First-principles data

C6H6Ga2F2O4 (space group P-1); DFT-LDA; theoretical Eg^dir: 3.549 eV
Be3Zn3S4Te2 (space group P3m1), (0001) plane strained biaxially by +0.75%; r2SCANh; theoretical Eg^dir: 2.421 eV
C6F8O4 (space group P-1), +3% [100] uniaxial strain, lateral dimensions fixed; PBEsol+D3(BJ); theoretical Eg^dir: 3.131 eV
ordered MgGeP0.5Sb1.5 (space group C2); HSEsol; theoretical Eg^dir: 1.123 eV